Computed values

[DFT (r2SCAN)] V7Cu12Rb8Cs4SbO32 [R3m], (20-25) surface (remark: perhaps lowered by a distortion): surface energy = 0.43 J m-2
[DFT (PBEsol)] Cu2BaO4 [Pnma]: V/N = 15.4 Å³ per atom